Computed values

Crystal & Symmetry & System & experimental value & Theory & Remark & Result \\
\hline
wurtzite GaN & P63mc & Zn on Ga's site next to a vacancy of N & - & hybrid DFT (HSE06) & - & E(2+/0) - E_VBM 0.90 eV; E_CBM - E(2+/0) 2.30 eV \\
Ti₀.₇₅V₀.₂₅B₂ & P6/mmm & random solid solution & - & DFT (r2SCAN) & - & formation enthalpy -1.02 eV atom⁻¹ \\
tetragonal yttrium tantalate & I4₁/a & yttrium-on-tantalum antisite defect & - & r2SCAN with HSE06 band edges & further charges may be stable & emission bandwidth at 300 K for electron capture by a center of charge -1 0.73 eV \\
CdMo6S8 & R-3 & - & - & DFT (r2SCAN) & - & dNN(Mo–S) 2.41 Å; dNN(Cd–S) 2.45 Å \\
Sr2Ru3O8 & C2/m & (110) surface, ending in O over O and Sr & - & DFT (r2SCAN) & - & μ_loc (topmost Ru atoms) 0.01 Bohr magnetons \\
PbSnTe₂ & R3m & (011̄8) surface, Te termination above Sn, from the bulk band edges & - & hybrid DFT (HSE06) & - & electron affinity (EA) 4.10 eV \\
GaAs₀.₀₃₆N₀.₉₆₄ & P6₃mc & random solid solution & - & DFT (r2SCAN) & - & heat of mixing 48.3 meV per atom; mixing enthalpy interaction parameter 2.803 eV per shared site; density 6.11 g/cc; departure of the cell volume from Vegard's law (positive if larger) -0.1 % \\
La₃ZnGaSe₇ & P6₃ & zinc monovacancy & - & r2SCAN+rVV10 with HSE06 band edges & - & E(2+/+) - E_VBM 0.09 eV; E_CBM - E(2+/+) 2.37 eV; E(+/0) - E_VBM 0.22 eV; E_CBM - E(+/0) 2.24 eV; E(−/2−) - E_VBM 0.54 eV; E_CBM - E(−/2−) 1.91 eV \\
β-magnesium orthosilicate & - & magnesium interstitial & - & r2SCAN with HSE06 band edges & further charges may be stable & emission FWHM at 300 K for hole capture in charge state 0 1.03 eV \\
ZnPdPt₂O₆ & Cmmm & (021) surface, 2 O termination above O, from the bulk band edges & - & DFT (r2SCAN) & - & ionization potential 6.09 eV \\
Zr(PO₄)F & C2/c & sulfur at the fluorine position & - & r2SCAN with HSE06 band edges & further charges may be stable & E(3+/2+) - E_VBM 1.43 eV; E_CBM - E(3+/2+) 4.71 eV; E(2+/+) - E_VBM 1.57 eV; E_CBM - E(2+/+) 4.56 eV; E(+/0) - E_VBM 1.88 eV; E_CBM - E(+/0) 4.25 eV \\
AgPbAsS3 & P21/c & Ge on As's site, in the growth that favours it most & - & r2SCAN with HSE06 band edges & further charges may be stable & energy of defect formation with the Fermi level at the gap centre 0.75 eV \\
VRh & Cmmm & neutral vanadium monovacancy, in the vanadium-rich limit & - & DFT (r2SCAN) & - & defect formation energy 2.09 eV \\
Ti₂ZnGa₃ & Cmmm & (131) surface, Ti₂ZnGa₃ termination above Ti₂ZnGa₃ & - & DFT (r2SCAN) & - & azimuthally averaged tensile surface stress 2.3 N/m \\
Sc2W3O12 & Pbcn & V on Sc's site, in the growth that favours it most & - & r2SCAN with HSE06 band edges & - & ΔEf(q = +2) with the Fermi energy at the VBM -3.91 eV; ΔEf(q = +1) with the Fermi energy at the VBM -2.27 eV; ΔEf(q = 0) with the Fermi energy at the VBM 0.45 eV; ΔEf(q = -1) with the Fermi energy at the VBM 4.78 eV \\
ZrTi₇N₈ & Fm3̄m & (110) surface, Ti₄N₄ termination above ZrTi₃N₄ and, on the other side, ZrTi₃N₄ termination above Ti₄N₄ & - & DFT (r2SCAN) & - & mean E_surf 2.89 J/m2; directionally averaged mean tensile surface stress f 1.1 N/m \\
Yb₂O₂(CN₂) & P3̄m1 & (0001) surface, O termination above Yb & - & DFT (r2SCAN) & - & μ_loc (topmost Yb atoms) 0.91 Bohr magnetons \\
4H-silicon carbide & - & barium at the silicon position, position 2a, x/a = 0, y/b = 0, z/c = 0 & - & DD-RSH-CAM & - & emission bandwidth at 300 K for electron capture by a center of charge 0 0.42 eV \\
B3 beryllium selenide & - & migration of the beryllium vacancy, ion charge: 2, path: the easiest & - & r2SCAN on a learned potential's paths & - & migration energy ΔEm 1.67 eV \\
beta-silicon nitride & - & carbon–silicon defect pair (C_{N}–Si_{N}) & - & hybrid DFT (HSE06) & the host may rearrange around C_N–Si_N(+4); C_N–Si_N(+4) may not be converged & pairing energy (Fermi energy at the valence band edge, isolated defects minus complex) 0.85 eV \\
chalcopyrite copper indium sulfide & - & (101) surface, S termination above In, from the bulk band edges & CuInS2 (I-42d): ionisation energy 5.05 eV & DFT (r2SCAN) & - & ionization potential 5.30 eV \\
double perovskite La₂ZnPtO₆ & - & nitrogen at the oxygen position, 4e site (0.26, 0.7, 0.05) & - & r2SCAN with HSE06 band edges & - & E(+/0) - E_VBM 1.13 eV; E_CBM - E(+/0) 2.22 eV; E(0/−) - E_VBM 1.64 eV; E_CBM - E(0/−) 1.71 eV \\
Sc₄In₂O₉ & P3̄c1 & oxygen monovacancy, 6f position, fractional coordinates 0.31, 0, 0.25 & - & DD-RSH-CAM & further charges may be stable & E(2+/+) - E_VBM 3.89 eV; E_CBM - E(2+/+) 2.62 eV; E(+/0) - E_VBM 4.26 eV; E_CBM - E(+/0) 2.25 eV; E(0/2−) - E_VBM 6.07 eV; E_CBM - E(0/2−) 0.44 eV \\
Sc₃PdPt₂In₃ & P6̄2m & (101̄0) surface, a half layer of ScPdIn termination above In & - & DFT (r2SCAN) & - & work function φ 4.05 eV \\